Simulation summary

crystal, space group, system, method, surface energy [J/m2]
InAlO3, R3c, "(11-20) facet, slab thickness = 7.8 Å", PBE, 1.19